Compound	Space group	Case	Theory	Result
orthorhombic IrMnO4	#26	-	PBEsol+DMFT	largest long-lived d-shell local moment in the paramagnetic state 3.060 Bohr magnetons; maximum instantaneous local moment of a d shell 3.253 Bohr magnetons
MnTiSb2	P-3m1	on the lattice of MnHfSb2	PBEsol+DMFT	largest long-lived d-shell local moment in the paramagnetic state 3.731 Bohr magnetons; maximum instantaneous local moment of a d shell 3.846 Bohr magnetons
tetragonal Ga2Fe5Cr	#139	-	PBEsol+DMFT	largest long-lived d-shell local moment in the paramagnetic state 1.983 Bohr magnetons; maximum instantaneous local moment of a d shell 2.416 Bohr magnetons
rhombohedral Ti3O	#155	-	PBEsol+DMFT	largest long-lived d-shell local moment in the paramagnetic state 0.131 Bohr magnetons; maximum instantaneous local moment of a d shell 1.624 Bohr magnetons; quasiparticle mass enhancement 1.247
Ta5Cr3	P4/mmm	on the lattice of Ta5Mo3	PBEsol+DMFT	largest long-lived d-shell local moment in the paramagnetic state 0.433 Bohr magnetons; maximum instantaneous local moment of a d shell 1.960 Bohr magnetons; quasiparticle mass enhancement 1.250
hexagonal FeB	#187	+1.5% strain along [1-100], no Poisson relaxation	PBEsol+DMFT	largest long-lived d-shell local moment in the paramagnetic state 0.167 Bohr magnetons; maximum instantaneous local moment of a d shell 1.646 Bohr magnetons; quasiparticle mass enhancement 1.400
orthorhombic Cu4AuRu	#47	-	PBEsol+DMFT	largest long-lived d-shell local moment in the paramagnetic state 0.369 Bohr magnetons; maximum instantaneous local moment of a d shell 1.547 Bohr magnetons; quasiparticle mass enhancement 1.230
BaPbMnO4	I4mm	-	PBEsol+DMFT	largest long-lived d-shell local moment in the paramagnetic state 2.913 Bohr magnetons; maximum instantaneous local moment of a d shell 3.115 Bohr magnetons